Simulation summary

Within PBEsol on r2SCAN+rVV10 geometries, a shorted MIM structure with TiN(001) plates and a (001)-oriented P4mm PbTiO3 insulator (17 cation planes thick, ending in PbO, rock-salt TiN strained to fit the film, abrupt single-domain model) (remark: the same calculation in r2SCAN+rVV10 missed its lab check; the electrode is strained by up to 8.1%; carriers spilled into the film in r2SCAN+rVV10, so barriers and fields reflect a pinned band edge, not the interface; includes any change in the interface's bonding) is found to have a change in the electron barrier on polarization switching (pointing away from the electrode minus toward it) of -0.05 eV.
Within harmonic transition-state theory on optB88-vdW//rev-vdW-DF2, the reaction CH3C(O)2CHC(CH3)O* → acac* + O* on Ru(0001) (acac: acetylacetonate) (remark: the same calculation in rev-vdW-DF2 missed its lab check on barriers) is found to have a log10 of the forward rate constant in s⁻¹ (200 °C) of 11.6, a log10 of the forward rate constant in s⁻¹ (300 °C) of 12.0, a log10 of the forward rate constant in s⁻¹ (400 °C) of 12.2 and a log10 of the backward rate constant in s⁻¹ (300 °C, per site at unit coverages) of 1.7.